{"formula": "NiInLa2B2N2", "sg": "P-4m2", "xc": "SCAN", "density of states N(E) averaged over approximately EF ± 0.2 eV [states/eV per atom]": 0.317}
{"formula": "RhPdNi2Ge2", "sg": "P4mm", "xc": "DFT-LDA", "density of states N(E) averaged over approximately EF ± 0.4 eV [states/eV per atom]": 0.444}
{"formula": "Ba2Pd3", "sg": "Immm", "xc": "DFT (PBEsol)", "lowest zone-center optical phonon frequency (negative if imaginary) [1/cm]": 63.13}
{"formula": "Al2B4N3P3", "sg": "C222", "case": "+3% uniaxial deformation along [100]", "xc": "TASK", "theoretical energy band gap [eV]": 0.7}